formula; symmetry; theory; G [GPa]; Young's modulus [GPa]
ilmenite KSbO₃; -; r²SCAN+rVV10; 38; 99
gamma-P3N5; Imm2; r2SCAN meta-GGA; 129; 299
Ti8TaTlSi2C6; P-3m1; r2SCAN meta-GGA; 129.5; 315
SrZr₂N₂S₂; Immm; r2SCAN meta-GGA; 40.5; 107
Zr₃O; Cmmm; r2SCAN meta-GGA; 80; 201
C-type GaP₃O₉; Cc; r2SCAN meta-GGA; 55; 130
Ti₅VN₈; F4̄3m; r2SCAN meta-GGA; 111; 290
MgCoCuSn; F-43m; r2SCAN meta-GGA; 48; 121
NaEuNb₂O₆; Fm3̄m; r2SCAN meta-GGA; 99; 254
BiRu₂O₆; P3̄1m; r2SCAN meta-GGA; 63; 166
cubic langbeinite Tl₂Mn₂(SO₄)₃; -; r²SCAN+U+rVV10; 29; 74
Y₂Co₃Zn₁₄; R3̄m; r2SCAN meta-GGA; 56; 143
MgAl₂SiN₄; Pmn2₁; r²SCAN+rVV10; 122; 305
MnRu₂; Cmcm; DFT (PBEsol); 191; 482
RaBiO₃; R3; r2SCAN meta-GGA; 17; 49
Li5CaF7; Cmcm; r2SCAN meta-GGA; 46; 114
CaLaThB₃N₆; P1̄; r²SCAN+rVV10; 62; 163
SrFe₂O₃(OH)₂·9H₂O; P1̄; r²SCAN+rVV10; 12; 31
LiCdBi; Pnma; r²SCAN+D4; 17; 42
FeGaO₃; P6₃/mmc; r²SCAN+U; 66; 178
FeCN3H6S2; P-1; r²SCAN+rVV10; 7; 20
CoFe₃In₃O₁₀; R3m; r²SCAN+U; 66; 177
Ti₃V₂N₅; P6₃/mmc; r2SCAN meta-GGA; 197; 480
HfTi2Co4Sn2Sb; Imm2; DFT (PBEsol); 76; 196
CaSi₁₀N₁₄; P3m1; r2SCAN meta-GGA; 150; 370
MoTc₂B₂; C2/m; DFT (PBEsol); 173.6; 443
TaRhCu; Cmcm; r2SCAN meta-GGA; 85; 227
CdMn₂UO₆; R3; r²SCAN+U+rVV10; 39; 106
Cu₇O₄(AsO₄)₂; P1̄; r2SCAN meta-GGA; 44; 118
Cu8Fe2O7; C2; r²SCAN+U; 15; 40
RbNbO₃; Fd3̄m; r2SCAN meta-GGA; 88; 217
SmCo2Be2; I4/mmm; r2SCAN meta-GGA; 38; 103